[r2SCAN meta-GGA] PdCuS₂ [#53]: mean Bader effective charge QB of Cu = 0.66 e, mean Bader effective charge QB of Pd = 0.36 e, mean Bader effective charge QB of S = -0.51 e